We ran r2SCAN+U on TlFePuO6 [C2/c, no. 15] and found that its magnetic moment per atom is 0.00 Bohr magnetons per atom.
We ran r2SCAN+rVV10 on Ag2CdI2Br2 [Pmn2_1, no. 31] and found that its Ag 4d PDOS per atom integrated over occupied states is 9.9, its band center ε_4d − E_VBM of occupied Ag states is -2.53 eV, its Cd 4d PDOS per atom integrated over occupied states is 10, its band center ε_4d − E_VBM of occupied Cd states is -8.18 eV, its I 5p PDOS per atom integrated over occupied states is 5.5 and its band center ε_5p − E_VBM of occupied I states is -2.07 eV.
We ran DFT-r2SCAN on Tl4Pa3SbO12 [Im-3m, no. 229] and found that its average Bader volume of Tl is 24.4 Å3, its average Bader volume of Pa is 15.3 Å3, its average Bader volume of Sb is 9.6 Å3 and its average Bader volume of O is 13.6 Å3.
When SrMg2CoH8 [P-3m1, no. 164] is calculated with DFT-r2SCAN, the atomic volume is 9.4 Å^3/atom.